Li2Ta7C6N2 in P-3m1 | r2SCAN meta-GGA | E$_f$: -0.79 eV per atom
CoMnNaO$_4$ (010) surface in Pmmn, another cut | r2SCAN meta-GGA (remark: may be polar) | surface energy: 1.39 J m⁻²
Al$_{17}$Ba$_7$CuSe$_{32}$ in P1, $\mathrm{V_{Al}}^{×}$, Al-rich | r2SCAN meta-GGA | formation energy E$_f$: 0.26 eV
ordered Sb$_2$Te$_{0.5}$Se$_{2.5}$ in Pmn2$_1$ | r²SCAN+rVV10 | E$_f$: -0.25 eV per atom
Co$_6$NbTe$_3$ in P6$_3$/m | r²SCAN, with faces that a learned potential relaxed and DFT didn't | formation energy of a 5 nm nanoparticle from MLIP-relaxed slabs (no DFT relaxation): 0.177 eV per atom
Ag$_{15}$GdIn$_{15}$LiS$_{16}$Se$_{16}$ in P2 | r²SCAN+rVV10 | theoretical density: 5.31 g/cm³ | signed distance to the hull of all other phases (positive above): 27 meV atom⁻¹ | cohesive energy of the solid: 3.50 eV per atom
NiZr in Pnma | r2SCAN meta-GGA | theoretical density: 7.52 g/cm³ | signed distance to the hull of all other phases (positive above): 11 meV atom⁻¹ | cohesive energy of the solid: 5.62 eV per atom | density of states at the Fermi level: 0.58 per eV per atom [lab value: NiZr (B33 (CrB type), Cmcm): cohesive energy = 5.88 eV per atom]
LaBiSc2O6 in Pmc21 | HSE06 hybrid DFT | magnetic moment per atom: 0.00 Bohr magnetons per atom
AlCaCrO$_4$ in P-1 | r2SCAN meta-GGA | E$_f$: -3.00 eV per atom
O$_{13}$Ti$_4$V$_2$ in C2/m | r²SCAN+rVV10 | incompressibility: 83 GPa
Ta2VO6 in P42/mnm, (110) surface | r2SCAN meta-GGA | DFT-r2SCAN NH$_3$ adsorption energy: -1.31 eV
Mo$_3$O$_8$Sr$_2$ in R3m | HSE06 hybrid DFT | magnetic moment per atom: 0.00 Bohr magnetons per atom
HfSc$_2$Te$_2$ in I4/mmm | r²SCAN+rVV10 | atomic volume: 26.1 Å^3/atom
LiCdAlF6 in P-6c2 | r²SCAN+rVV10 | theoretical density: 4.30 g/cm³ | signed distance to the hull of all other phases (positive above): 13 meV atom⁻¹ | cohesive energy of the solid: 4.63 eV per atom
Ca$_2$Cl$_4$ILi in P-1 | r²SCAN+rVV10 | G-modulus: 6 GPa | Young modulus: 17 GPa
Cd$_{12}$Mg$_{17}$ in I-43m | r2SCAN meta-GGA | E$_f$: -0.01 eV per atom